Calculated properties

Calculations on a 2D sheet of Cd1 S3 Si1 with HSE06 yield a calculated band gap of 0.00 eV.